1. monoclinic ZrO2, Ir atom occupying a Zr lattice site, charge +1, spin 1, about C1 symmetry, nucleus: Zr with 7 O at 2.04 to 2.39 Å, 3.37 Å from the atom with the most spin: DD-PBE0 on HSE06 geometries (remark: not checked against measurements; the ground state is unsure) quadrupole coupling eQVzz/h of ⁹¹Zr -29.0 MHz
2. ordered Hf0.5Zr0.5O2 in Pc, #7, F atom occupying an O lattice site complexed with a La atom occupying a Zr lattice site, polar orthorhombic phase, Hf and Zr in alternate (001) planes, charge -1, spin 1/2, on the O site with 1 Hf and 2 Zr at a mean 2.11 Å, about C1 symmetry, nucleus: Zr with 7 O at 2.07 to 2.22 Å, 3.3 Å from the atom with the most spin: DFT-HSE06 (remark: not checked against measurements; this charge is never the stable one; the sign means little, as η is near 1) quadrupole coupling eQVzz/h of ⁹¹Zr -10.8 MHz, field-gradient asymmetry η 0.96